DFT results

SbSBr, sheet by rev-vdW-DF2 -> electron affinity χ 5.8 eV
InSbSeTe2, sheet by DFT-PBE (remark: doubtful) -> electron affinity χ 4.8 eV
Pt2SSe3, sheet by PBE+D3(BJ) -> electron affinity χ 4.5 eV
InI (indium(I) iodide), sheet, +1.6% biaxial strain in its plane by HSEsol -> electron affinity χ 2.6 eV
BiTeI (bismuth telluroiodide), sheet, -0.75% biaxial strain in its plane by DFT (LDA) (remark: doubtful) -> electron affinity χ 4.0 eV
GeSb2Te4 (GST124), sheet by DFT (LDA) (remark: doubtful) -> electron affinity χ 4.3 eV
W2HfS3Se3, sheet by HSE03 (remark: doubtful) -> electron affinity χ 5.2 eV
CaSn3O4, sheet, on the lattice of PbSn3O4 by DFT-PBE (remark: doubtful) -> electron affinity χ 3.5 eV